Calculated properties

r²SCAN run on wurtzite-structure Al0.75Sc0.25N with 6.25% cation-site occupancy by silicon and 2.08% charge-compensating metal-site vacancies, (0001) film, ε_xx = ε_yy = +2%, single SQS cell (Al32Sc12Si3N48), single ferroelectric domain (remark: the same calculation in r2SCAN+rVV10 missed its lab check) finished: piezoelectric constant d33,f of a clamped film (along its normal) = 13.80 pm/V
r2SCAN+rVV10 run on SiCl4 adsorbed on zinc-blende ZnS(110), with one H2S for each top Zn, a third of them split into SH and H, intact molecule, surface coverage 0.82 nm^-2 (remark: not checked against measurements) finished: adsorption energy (negative if bound) = -0.39 eV
HSE06 run on interstitial H near the Si4O5N2/Si(001) interface, 0.9 Å into the Si from interface 2, bonded to 1 N at charge +1, bonded to 1 Si at charge -1, Fermi level at the VBM of Si, against H2 molecules (remark: one site in one model; not checked against measurements) finished: formation energy (charge +1) = 0.08 eV, formation energy (charge 0) = 1.42 eV
r²SCAN run on amorphous In-Ga-O with In:Ga = 1:2, O atom (bonded to 1 In and 2 Ga; 2.54 Å from the defect) at an O vacancy holding one H (charge -1; as H on metal; the missing O was bonded to 1 In and 3 Ga; nearest metals In at 2.0 Å, Ga at 2.1 Å, Ga at 2.2 Å, Ga at 2.4 Å and Ga at 3.2 Å) (remark: such values missed their lab check; a learned potential made the glass; metals trap two of the electrons, and in HSE06 such forms are almost never as stable as charge +1) finished: quadrupole coupling C_Q of ¹⁷O = 5.36 MHz, field-gradient asymmetry η = 0.25
rev-vdW-DF2 run on reaction TaCp(CO)* → Ta(Cp)* + CO* on Si-terminated TaSi2(10-12) finished: Ta-C distance in the transition state (breaking bond) = 2.34 Å, magnitude of the transition state's imaginary frequency (rigid slab) = 153 cm-1, net Bader charge on the adsorbate in the transition state = 0.03 e, zero-point correction to the forward barrier = -0.02 eV
HISS run on N on O's site in amorphous Ga2O3, at an O site originally bonded to Ga at 1.86 Å, Ga at 1.89 Å, Ga at 1.96 Å, Fermi level at the conduction band minimum, against ½N2 and ½O2 (remark: a learned potential made the glass; not checked against measurements, and a related check on crystals missed; one site in one model) finished: formation energy (charge +1) = 7.00 eV, formation energy (charge -1) = 2.51 eV
rev-vdW-DF2 run on pyrrole adsorbed on bare β-Mo2N(001), coverage 0.69 per nm², intact (remark: the same calculation in r2SCAN+rVV10 missed its lab check; the surface is metastable, as it has a lower form) finished: adsorption energy (negative if bound) = -1.87 eV
ωB97M-V/C-PCM//B3LYP-D4 run on Si-N cleavage in SiH2(NH2)-NHSiH3 (cluster model of H-rich nitride or polysilazane, etchant: OH⁻, solvent: water), explicit solvation by 3 further H2O, 1 mol dm⁻³ etchant, by an associative mechanism (remark: this method missed its lab check; the change with temperature is unreliable; ωB97M-V's Si-N barriers are far below those from measured etch rates) finished: log10 of the Eyring rate per bond in s⁻¹ (80 °C, 1 mol/L of etchant) = 4.2
r2SCAN + defect scattering theory run on cobalt silicide CoSi (space group P213), substitutional Ir on the Si site (remark: not checked against measurements; only the initial slope, as a whole at.% may add far less; it's magnetic in only some functionals) finished: residual resistivity in the dilute limit = 925 μΩ cm per at.%
r2SCAN+rVV10//rev-vdW-DF2 run on C2H5(ads) → CH3(ads) + CH2(ads) on Co(0001) (remark: the same calculation in rev-vdW-DF2 missed its lab check) finished: activation barrier from the adsorbed reactant = 1.31 eV
RPBE run on interstitial O at the asymmetric 53° grain boundary (12 -10 -2 3)/(-4 -6 10 13) in hcp Ru, rank 2 among 161 sites, lowest MLIP energy first, solute density 0.77 nm⁻² (remark: not checked against measurements) finished: segregation energy from its most stable site in bulk Ru (negative if bound) = -2.37 eV
r²SCAN run on amorphous phase of In-Ga-Zn-O with 2:1:1 cation stoichiometry, In atom (neighbours O at 2.07, 2.10, 2.15, 2.19 and 2.40 Å; nearest metal Zn at 3.31 Å; 3.0 Å from the defect) at interstitial H (charge +1; as a hydroxyl; nearest metals Zn at 2.3 Å, Zn at 2.3 Å, In at 2.6 Å, Ga at 2.8 Å and In at 3.0 Å) (remark: such values missed their lab check, which had only other elements; a learned potential made the glass) finished: quadrupole coupling C_Q of ¹¹⁵In = 365 MHz, field-gradient asymmetry η = 0.83
CCSD(T)//ωB97X-D3(BJ) run on ion-pair production in the gas phase (e + SiF2I2 → SiFI2⁺ + F⁻ + e) (remark: not checked against measurements) finished: thermochemical threshold energy at 0 K = 10.66 eV
ωB97M-V/SMD//B3LYP-D4 run on aqueous cleavage of the Si-O bond of SiF3-OSO2OH (a cluster model of SiO2 in sulfuric acid) by water (helped by H3PO4), explicit solvation by 3 further H2O, 1 mol dm⁻³ etchant, by an associative mechanism (remark: this method missed its lab check) finished: electronic energy of the third intermediate relative to the separated reactants (adduct) = -127.4 kJ/mol, electronic energy of the fourth transition state relative to the separated reactants (Si-O breaks) = -106.1 kJ/mol, electronic energy of the product complex relative to the separated reactants = -122.3 kJ/mol
B2GP-PLYP-D3(BJ)//ωB97X-D3(BJ) run on the gas-phase dissociative electron attachment e⁻ + Hf(MeCp)Me(OMe) → HfMe(OMe) + MeCp⁻ (remark: not checked against measurements) finished: thermochemical threshold energy at 0 K = 2.87 eV
r2SCAN+rVV10 run on H/Si0.5Ge0.5(100)-(2×1) with two H per dimer, one on each atom, F atom (bonded to Ge of the surface) of reacted XeF2 (split into Xe (with no bond to the surface), F (on Si) and F (on Ge)), surface coverage 0.82 nm⁻² (remark: one random arrangement of the alloy; other products may be lower) finished: bond length F-Ge (to the surface) = 1.79 Å, height above the adsorbate-free surface's top heavy atom = 0.4 Å